Calculated properties

Q: What does r²SCAN+rVV10 give for AuCuK₂Cl₆ (I4/mmm)?
A: The formation energy from the elements is -1.31 eV per atom.

Q: What does r2SCAN give for Zr3O (Cmc21)?
A: The formation energy from the elements is -1.47 eV per atom.